Computed values

Ba5SrLa2In8 (I4/mmm, #139)
functional: PBEsol
remark: doubtful: the cell and its end members may not have kept one structure
mixing enthalpy with respect to P4/mmm Sr3LaIn4 and P4/mmm Ba3LaIn4: -4.761 meV/atom